{"compound": "trigonal Ga2BAs3", "space_group": "P3m1", "method": "DFT (PBEsol)", "lowest optical phonon at the zone centre (negative if imaginary) [cm⁻¹]": 55.78}
{"compound": "tetragonal Ag2Ni3Zn", "space_group": "P4/mmm", "method": "HSE06 hybrid DFT", "remark": "doubtful: it relaxed to a cell whose proportions differ from the given one's by over 8%", "lowest optical phonon at the zone centre (negative if imaginary) [cm⁻¹]": 100.8}
{"compound": "Al4SiC4", "space_group": "P63mc", "system": "+1.5% uniaxial strain along [11-20]", "method": "r2SCAN+D3(BJ)-ATM", "lowest optical phonon at the zone centre (negative if imaginary) [cm⁻¹]": 84.95, "mean electronic relative permittivity": 7.139, "long-wavelength refractive index (mean over directions)": 2.672}
{"compound": "monoclinic ScAlSi2O7", "space_group": "C2", "method": "MACE-MPA-0 (machine-learned potential)", "lowest optical phonon at the zone centre (negative if imaginary) [cm⁻¹]": 104.5}
{"compound": "full-Heusler Co2FeAl", "system": "-2.4% axial strain in the [001] direction", "method": "HSE06 hybrid DFT", "lowest optical phonon at the zone centre (negative if imaginary) [cm⁻¹]": 238.6}
{"compound": "tetragonal SrPbP", "space_group": "P4/nmm", "method": "optB88-vdW", "lowest optical phonon at the zone centre (negative if imaginary) [cm⁻¹]": 35.16}
{"compound": "orthorhombic TaTiW", "space_group": "Imma", "method": "DFT (PBEsol)", "lowest optical phonon at the zone centre (negative if imaginary) [cm⁻¹]": 109.4, "electron-phonon coupling constant λ": 0.447, "electrons' mean free path at 300 K [nm]": 3.201}
{"compound": "monoclinic Cd2HgZnSe4", "space_group": "Cm", "system": "(001) in-plane biaxial strain of -0.8%", "method": "r2SCAN meta-GGA", "lowest optical phonon at the zone centre (negative if imaginary) [cm⁻¹]": 21.73}
{"compound": "tetragonal PbSe2", "space_group": "I4/mcm", "system": "external pressure of 1.5 GPa", "method": "MACE-MPA-0 (machine-learned potential)", "lowest optical phonon at the zone centre (negative if imaginary) [cm⁻¹]": -32.41}
{"compound": "tetragonal GaAl2As2Sb", "space_group": "I-4m2", "system": "+1.5% axial strain in the [100] direction", "method": "DFT (PBEsol)", "lowest optical phonon at the zone centre (negative if imaginary) [cm⁻¹]": 64.40, "mean lattice thermal conductivity at 300 K [W/(m K)]": 27.22, "lattice thermal conductivity across the c axis at 300 K [W/(m K)]": 29.81, "mean lattice thermal conductivity at 300 K with a single isotope of each element [W/(m K)]": 27.59}
{"compound": "orthorhombic Mo5Pt", "space_group": "Cmmm", "system": "lattice fixed to that of V5Pt", "method": "HSE06 hybrid DFT", "lowest optical phonon at the zone centre (negative if imaginary) [cm⁻¹]": -107.8}
{"compound": "rhombohedral GaAlNP", "space_group": "R3m", "method": "r2SCAN meta-GGA", "lowest optical phonon at the zone centre (negative if imaginary) [cm⁻¹]": 127.5}
{"compound": "monoclinic SrPb2SnTe4", "space_group": "P2/m", "method": "r2SCAN meta-GGA", "lowest optical phonon at the zone centre (negative if imaginary) [cm⁻¹]": -40.07}
{"compound": "rhombohedral CsOsF6", "space_group": "R-3", "method": "r2SCAN meta-GGA", "lowest optical phonon at the zone centre (negative if imaginary) [cm⁻¹]": 65.37}
{"compound": "AlB2-type VB2", "system": "+3% axial strain in the [0001] direction", "method": "DFT (PBEsol)", "lowest optical phonon at the zone centre (negative if imaginary) [cm⁻¹]": 467.3}
{"compound": "tetragonal MgFeNi2C", "space_group": "P4/mmm", "method": "DFT (PBEsol)", "lowest optical phonon at the zone centre (negative if imaginary) [cm⁻¹]": 111.4}